Computed values

| Crystal | Symmetry | System | Functional | Remark | Result |
|---|---|---|---|---|---|
| Mg6Pd2Zn | P-3m1 | - | r2SCAN+SOC | doubtful: it includes the strain energy of another functional's geometry | energy of formation -0.35 eV/atom |
| Nb13Au3 | Amm2 | neutral v_Au center (next to 3 Au and 11 Nb), 32-atom cell, Nb-rich growth conditions | MACE-MPA-0 (machine-learned potential) | - | defect formation energy 2.10 eV |
| MnRu2As | P4/mmm | neutral v_Mn center, 32-atom cell, μ_i = μ_i(pure element) | r2SCAN+rVV10 | - | defect formation energy 1.55 eV |
| Mg3RhCu2 | P4/mmm | (110) surface, 6.6 Å film | r2SCAN+SOC | - | surface energy 1.29 J/m2 |
| La2NiAgZn | P21/m | - | PET-OMat-S (machine-learned potential) | - | energy of formation -0.35 eV/atom |
| Y6PdBi2 | P31m | neutral Bi_i center, 27-atom supercell | r²SCAN | doubtful: a label or description may not fit the structure that was computed | density of states within about 0.4 eV of the Fermi level 1.008 states/eV per atom |
| Mg2Pd3Cu3 | Pmmm | neutral Mg_Cu center (next to 4 Cu, 4 Mg and 4 Pd), 32-atom supercell | HISS | - | density of states within about 0.4 eV of the Fermi level 0.171 states/eV per atom |
| Ga3Al5N7P | P3m1 | Sn_Al center (site 1 of 5), 1/15 substitution | r²SCAN | - | lattice constant a 3.237 Å; lattice constant c 21.18 Å; mean distance from the doped site to its 4 nearest neighbours 2.186 Å; change in volume per atom 2.329 % |
| Ba3Mg2Al7 | R-3m | - | TM | - | density of states within about 0.4 eV of the Fermi level 0.458 states/eV per atom |
| InGe6Te8 | R-3 | two-dimensional (2D) nanosheet, 1 monolayer | rev-vdW-DF2 | - | density of states within about 0.2 eV of the Fermi level 0.810 states/eV per atom |
| La2AgCu | P4/mmm | - | GGA-PBEsol | - | volume 24.5 Å³/atom |
| In2PbF4 | - | neutral Pb_In center in a sheet, 28-atom supercell | r²SCAN | - | height between the outermost atoms 5.906 Å; mean outward shift of the defect site's first shell of neighbours -0.039 Å; largest shift of a host atom 0.091 Å |
| CoNi2CuAl4 | R-3m | neutral Al_Ni center, 32-atom cell, μ_i = μ_i(pure element) | HSE06 | doubtful: it includes the strain energy of another functional's geometry | defect formation energy 2.32 eV |
| Ti5Sb3(101) surface | I4/mcm | 7.2 Å slab | MS-B86bl | - | density of states within about 0.2 eV of the Fermi level 0.971 states/eV per atom |
| AlYO3 | C2/m | - | GGA-PBEsol | - | hole mass (harmonic mean over directions) 2.618 m_e |
| SrMn2SiGe | Cmcm | - | r²SCAN | - | Poisson's ratio (Hill average) 0.184; longitudinal speed of sound in a polycrystal 5.185 km/s; transverse speed of sound in a polycrystal 3.226 km/s; elastic Debye temperature 388.6 K |
| Li2TlAsS4 | I-42m | - | r²SCAN | - | shear modulus (Hill average) 14.27 GPa; Young's modulus (Hill average) 37.09 GPa; elastic constant C11 58.15 GPa; elastic constant C12 30.53 GPa; elastic constant C13 19.97 GPa; elastic constant C33 34.77 GPa |
| La4RuAu3 | Pmm2 | - | r2SCAN+SOC | - | volume 26.5 Å³/atom |
| Al6AsSb5 | Cm | Te_Sb center (site 4 of 5), 1/30 substitution | HSE06 | doubtful: it includes the strain energy of another functional's geometry | substitution energy 0.57 eV |
| AlSeI | C2/m | - | r2SCAN+D3(BJ) | - | lattice constant a 14.96 Å; lattice constant b 3.912 Å; lattice constant c 7.129 Å |
| Hf2MnCo3 | R-3m | neutral v_Co center, 24-atom supercell | GGA-PBEsol | - | density of states within about 0.4 eV of the Fermi level 1.121 states/eV per atom; spin polarisation near the Fermi level 0.08 %; net spin moment of the cell 10.77 μB; largest spin moment on one atom 1.970 μB |
| IrPdSi | F-43m | neutral Ir_Si center, 48-atom cell, μ_i = μ_i(pure element) | r²SCAN | - | defect formation energy 4.48 eV |
| HfRhGe | P31m | neutral Rh_Hf center, 27-atom supercell | EV93 | - | density of states within about 0.4 eV of the Fermi level 0.541 states/eV per atom |
| Fr2Te3 | Cmc21 | (110) surface, 20.8 Å film | rMS-RPBEl | doubtful: it includes the strain energy of another functional's geometry | surface energy 0.05 J/m2 |